Calculated properties

Compound  Space group  System  Method  Remark  Computed E_gap [eV]  observed
MnIn2S2Se2  C2  spins parallel  HSE03  -  1.70  -
Ag4 Al2 Ga1 In1 S8  Amm2  -  M06-HF  -  7.34  -
ThZrTiO6  Cm  -0.8% uniaxial strain along [100]  DFT (PBEsol)  -  3.29  -
PbSiO3  Amm2  -  HSE06 hybrid DFT  -  2.29  -
Al1 Bi1 Mg2 O6  R3  (0001) plane strained biaxially by +0.8%  r2SCAN+rVV10  -  2.21  -
B3 Ga1 N3 P1  Imm2  -  rev-vdW-DF2  -  0.00  -
Ca1 Ga1 Ge1 Pd1  R3m  -  DFT (PBEsol)  -  0.00  -
Al5 Rh1 Zr1  P4/mmm  -  HSE06 hybrid DFT  -  0.00  -
Cu2 Pd1 Y4 Zn1  R-3m  -  HISS+SOC  -  0.00  -
Ho1 Mg2  Fd-3m  -  PBEsol+SOC  -  0.00  -
Cd4 S2 Se1 Te1  Amm2  biaxially strained by +1.6% in the (100) plane, cell otherwise fixed  r2SCAN meta-GGA  -  0.63  -
Se2 Tl1 Y1  R-3m  lattice fixed to that of ScTlSe2  DFT (PBEsol)  -  0.40  -
Cd2 Hg2 S1 Te3  P3m1  -  DFT (PBEsol)  -  0.00  -
C4H6AuF6N2P  Pa-3  +2% axial strain along [110] at fixed cross-section  HISS+SOC  doubtful: the cells may differ in a second way, such as a distortion that only some of them made, so their differences needn't come from the stated change  6.07  -
K1 Rh1 Se2  R-3m  -  HSE06 hybrid DFT  -  1.84  -
As1 C2 Cu1 Mn4  P-6m2  -  HISS  -  0.00  -
HfZrO4 (hafnium zirconate)  I41/a  (001) plane strained biaxially by +1%  HSE06@PBE  -  6.10  -
Si8C2SnGe5  Fmm2  -  DFT (PBEsol)  -  0.00  -
N3 O1 Zr4  Cmmm  -  HSE06 hybrid DFT  -  0.00  -
S1 Se3 Zr2  Pmm2  -  r2SCAN+D3(BJ)  doubtful: so small a gap may close between the k-points  0.10  -
BaMg2Si2O7  C2/c  +4.5% biaxial strain in the (001) plane  HSE06 hybrid DFT  doubtful  6.00  -
Xe  P63/mmc  -  GW (G₀W₀@r2SCAN)  -  9.79  Xe (solid, Fm-3m): band gap = 9.28 eV (exciton absorption spectrum)
Hg2 Pb1 S3  P3m1  -  DFT (PBEsol)  -  0.48  -
Hf1 In1 Ti1  P4/nmm  lattice fixed to that of ScHfIn  SG4  -  0.00  -